Calculated properties

We ran PBEsol on the V$_{2}$TaN(001) surface (C2/m, no. 12) (11.3 Å thick film) and found that its calculated band gap E$_{g}$ is 0.00 eV.
We ran LDA on Bi$_{4}$PtNiRu$_{2}$Ti$_{4}$ (I-4, no. 82) (remark: doubtful: it includes the strain energy of another functional's geometry) and found that its enthalpy of formation is -0.30 eV atom⁻¹.
When Bi substituting for Sn in HfSnPt2S8 (Cm) (1 in 4) is calculated with HSE06+D3(BJ) (remark: doubtful), the calculated largest E$_{g}$ near the Fermi energy is 0.640 eV.
When a titanium-for-antimony substitution in BiSbSe$_{2}$Te (R3m, no. 160) (with 25% titanium) is calculated with rev-vdW-DF2 (remark: doubtful: the moment doesn't fit the electron count, so bands are partly filled on this k-mesh), the total spin magnetic moment of the cell is 0.871 μ_B and the largest on-site spin moment is 0.509 μ_B.